formula & symmetry & system & theory & lowest optical phonon at the zone centre (negative if imaginary) [cm⁻¹] \\
\hline
YScAg4 & C2/m & +0.5% biaxial strain in the (010) plane & DFT-PBEsol & 78.24 \\